Calculated properties

LiNaAg2I4 [I-42m, #121] by MS-B86bl (remark: doubtful: it includes the strain energy of another functional's geometry) -> energy of mixing from LiAg3I4 and LiNa3I4 in the I-42m structure 2.625 meV/atom